DFT results

[ωB97M-V//r2SCAN+rVV10] fluorinated (0001)-oriented alpha-phase Al2O3, fluorine areal density 15.3×10¹⁴ cm⁻², reaction Al* + F* + Si(CH3)3(OCH3)(g) → Al(OCH3)* + SiF(CH3)3(g) at a top Al atom (originally bonded to 3 O and 3 F), 1.37 nm² cell (remark: not checked against measurements): ligand uptake energy (negative = exothermic) = -0.44 eV
[ωB97M-V//r2SCAN+rVV10] amorphous AlF3, reaction Al(acac)* + F* + Sn(acac)2(g) → Al(acac)2* + SnF(acac)(g) at a top Al atom (originally bonded to 5 F), 1.39 nm² cell (remark: not checked against measurements; crowded by its periodic images; one site of one small amorphous model): ligand uptake energy (negative = exothermic) = -0.86 eV
[HSE06-D3(BJ)//r2SCAN+rVV10] HfF4(100) slab with one more HfF4 unit, reaction Hf(acac)* + F* + Hacac(g) → Hf(acac)2* + HF(g) at the added Hf atom (originally bonded to 6 F), 1.52 nm² cell (remark: not checked against measurements): ligand uptake energy (negative = exothermic) = -0.57 eV
[RPBE//r2SCAN+rVV10] fluorinated β-Ga2O3(010), θ(F) = 11.6 nm⁻², reaction Ga(acac)2* + F* + Hacac(g) → Ga(acac)3* + HF(g) at a top Ga atom (originally bonded to 3 F and 2 O), 1.37 nm² cell (remark: not checked against measurements; a state may be metastable; crowded by its periodic images; the surface is metastable, as it has a lower form): ligand uptake energy (negative = exothermic) = 2.01 eV
[r2SCAN+rVV10] fivefold-coordinated site on GaF3(01-12), reaction Ga(CH3)* + F* + CH4(g) → Ga(CH3)2* + HF(g) at a top Ga atom (originally bonded to 5 F), 2.01 nm² cell (remark: not checked against measurements; a state may be metastable): ligand uptake energy (negative = exothermic) = 1.95 eV
[r2SCAN+rVV10] pristine bixbyite In2O3(111) surface, reaction InCl3* + pyridine(g) → InCl3(py)* (py = pyridine) at a top In atom (originally bonded to 5 O), 1.78 nm² cell (remark: not checked against measurements; a state may be metastable; the last uptake includes an O atom's return to its site): ligand uptake energy (negative = exothermic) = -0.91 eV
[ωB97M-V//r2SCAN+rVV10] AlOF in amorphous form, reaction Al(OCH3)2* + F* + Si(CH3)3(OCH3)(g) → Al(OCH3)3* + SiF(CH3)3(g) at a top Al atom (originally bonded to 4 F and 2 O), in a rebuilt form of the surface, 1.39 nm² cell (remark: not checked against measurements; one site of one small amorphous model): ligand uptake energy (negative = exothermic) = -0.23 eV
[ωB97M-V//r2SCAN+rVV10] SnF4 (001), reaction Sn(CH3)2* + F* + CH4(g) → Sn(CH3)3* + HF(g) at a top Sn atom (originally bonded to 6 F), 1.65 nm² cell (remark: not checked against measurements; a state may be metastable): ligand uptake energy (negative = exothermic) = 1.71 eV
[r2SCAN+rVV10] HfF4 (100), reaction Hf(acnac)* + F* + Hacnac(g) → Hf(acnac)2* + HF(g) (acnac = 4-iminopent-2-en-2-olate) at a top Hf atom (originally bonded to 6 F), 1.52 nm² cell (remark: not checked against measurements; a state may be metastable): ligand uptake energy (negative = exothermic) = 0.47 eV
[HSE06-D3(BJ)//r2SCAN+rVV10] fluorinated (-111)-oriented slab of monoclinic HfO2 with 18.3 × 10¹⁴ fluorine atoms per cm², reaction Hf* + F* + NH3(g) → Hf(NH2)* + HF(g) at a top Hf atom (originally bonded to already come out onto the surface, 6.3 Å from its site, and has 6 F), in a rebuilt form of the surface, 1.31 nm² cell (remark: not checked against measurements; the surface has many rebuilt forms, and lower ones may exist; the surface is metastable, as it has a lower form): ligand uptake energy (negative = exothermic) = 0.77 eV
[RPBE//r2SCAN+rVV10] fivefold-coordinated site on ScF3(100), reaction Sc* + F* + HI(g) → ScI* + HF(g) at a top Sc atom (originally bonded to 5 F), 1.62 nm² cell (remark: not checked against measurements): ligand uptake energy (negative = exothermic) = 0.36 eV
[RPBE//r2SCAN+rVV10] adsorbate-free α-Fe2O3(01-12), reaction Fe(acac)* + Hacac(g) → Fe(acac)2* + H* (on O) at a top Fe atom (originally bonded to 5 O), 1.35 nm² cell (remark: not checked against measurements; a state may be metastable; crowded by its periodic images): ligand uptake energy (negative = exothermic) = 0.90 eV